Calculated properties

tetragonal HfTiGe2O8 (No. 82) was studied in r²SCAN, where its lowest optical phonon at the zone centre (negative if imaginary) equals 150.7 cm⁻¹, its mean lattice thermal conductivity at 300 K equals 6.068 W/(m K), its lattice thermal conductivity across the c axis at 300 K equals 7.070 W/(m K), its lattice thermal conductivity along the c axis at 300 K equals 4.062 W/(m K) and its mean lattice thermal conductivity at 300 K with a single isotope of each element equals 6.106 W/(m K).
Within HISS, trigonal Sr2CoZnO2Se2 (No. 156) (remark: not the ground state) is found to have a largest spin moment on one atom of 2.501 μB.
Within r²SCAN, monoclinic SnZrSi2O7 (No. 5) is found to have a volume of 12.8 Å³/atom.
tetragonal ScZrRuAu (No. 99) (cell parameters taken from ScZrRuRh) was studied in vdW-DF3-opt2 (remark: doubtful), where its mean Fermi velocity equals 4.101 10⁵ m/s.
luzonite-type In0.25Ga0.75P (No. 215) was studied in r²SCAN, where its lowest optical phonon at the zone centre (negative if imaginary) equals 91.95 cm⁻¹, its mean lattice thermal conductivity at 300 K equals 61.54 W/(m K) and its mean lattice thermal conductivity at 300 K with a single isotope of each element equals 64.47 W/(m K).
cubic SrMg4Sc (No. 216) (under uniaxial strain of +1.6% in the [110] direction) was studied in BEEF-vdW, where its calculated band gap equals 0.00 eV.
orthorhombic TiNb5 (No. 65) (under 5 GPa) was studied in HSE03, where its volume equals 17.2 Å³/atom.
Within PBEsol, tetragonal ordered Hf0.5Ti0.5Li (No. 99) (cell parameters taken from HfTiAg2) is found to have a density of states within about 0.2 eV of the Fermi level of 0.837 states/eV per atom, a mean Fermi velocity of 3.093 10⁵ m/s, a Drude plasma energy (mean over directions) of 3.703 eV, a Drude plasma energy (in the basal plane) of 3.908 eV, a Drude plasma energy (along c) of 3.255 eV and a resistivity times mean free path, ρλ (mean over directions) of 12.74 10⁻¹⁶ Ω m².
Within PET-OMAD-S (machine-learned potential), tetragonal ScHfPtZn (No. 99) is found to have a volume of 17.7 Å³/atom.
Within SOGGA11, trigonal MgIr2Sn2 (No. 164) is found to have a volume of 19.2 Å³/atom.
tetragonal VAu (No. 129) was studied in TM, where its density of states within about 0.2 eV of the Fermi level equals 0.750 states/eV per atom, its spin polarisation near the Fermi level equals 17.98 % and its largest spin moment on one atom equals 0.688 μB.
cubic CTe (No. 198) was studied in rVV10, where its calculated band gap equals 0.00 eV.